PtPdSe2S2, sheet, uniaxially strained by +0.75% along a shortest lattice vector by PBE -> electron affinity 4.25 eV
ordered InSe0.5S0.5, sheet by LDA (remark: doubtful) -> electron affinity 4.72 eV
ScSbTe3, sheet by PBE+rVV10L -> electron affinity 4.38 eV
ordered Bi2S1.5Te1.5, sheet by HSE06@PBE -> electron affinity 4.82 eV
ordered Zn0.5Hg0.5Br2, sheet, +3.6% equibiaxial in-plane strain by PBEsol -> electron affinity 4.83 eV
CrAgP2Se6, sheet by r²SCAN -> electron affinity 4.46 eV
ZnCaCl4, sheet by PBE -> electron affinity 3.88 eV
PtZrS2Se2, sheet by PBE (remark: doubtful) -> electron affinity 5.21 eV